DFT (PBE) run on A15 Nb3Pt (Pm-3n), ε_[110] = -2%, uniaxial finished: electronic DOS in a window of about ±0.2 eV centered on the Fermi energy = 1.194 states/eV per atom
EAM (force field) run on CoPdNi (P3m1), +3% biaxial strain in the (11-20) plane, other dimensions held finished: strain-induced change in total energy = 24.18 meV atom⁻¹, avg. in-plane stress (+ = tension) = 9.756 GPa